DFT results

Crystal  Symmetry  Method  Effective density of valence states at 300 K [per cm³]  Distance to the next valence band of its spin [eV]  Distance to the valence top of the other spin [eV]
Mn2GaCr3O8  R-3m  r2SCAN+U  6.1e+19  0.00  0.20